Calculated properties

Q: What does HSE06 hybrid DFT give for a MgZn2Se2Te(010) slab (Cm, #8) (8.3 Å thick film)?
A: The conduction band minimum below the vacuum level is 3.23 eV.

Q: What does r²SCAN+rVV10 give for L21-TiNi2Al?
A: The DOS near EF (about ±0.4 eV) is 0.735 states/eV per atom.